Simulation summary

Crystal	Case	Method	Remark	Result
the reaction SiH3CH3* → SiH2CH3* + H* on Ni-terminated δ-Ni2Si(100) (axes b < a < c) precovered with 2.9 CH2CHCH2 per nm²	1.05 nm² cell	harmonic transition-state theory on r2SCAN+rVV10//rev-vdW-DF2	the same calculation in rev-vdW-DF2 missed its lab check on clean surfaces' barriers; the layer rearranges into a higher form than its reference, and a lower one may exist	log10 k$_{fwd}$ (s⁻¹) at 200 °C 13.0; log10 k$_{fwd}$ (s⁻¹) at 300 °C 13.1; log10 k$_{fwd}$ (s⁻¹) at 400 °C 13.1; log10 of the reverse rate constant in s⁻¹ at 300 °C, per site at unit coverages 11.4; decadic logarithm of the reactive sticking coefficient at 300 °C in the absence of blocking by the layer 0.0
bond scission in Si$_3$H$_8$* yielding SiH$_3$SiH$_2$SiH$_2$* + H* on Si-terminated Mo$_3$Si(110) after adsorption of an additional 8.9 Si atoms nm⁻²	in-plane cell area 1.35 nm²	harmonic transition-state theory on RPBE//rev-vdW-DF2	the reactant is unbound in this method, so this means little	log10 k$_{fwd}$ (s⁻¹) at 200 °C 3.0; log10 k$_{fwd}$ (s⁻¹) at 300 °C 4.3; log10 k$_{fwd}$ (s⁻¹) at 400 °C 5.3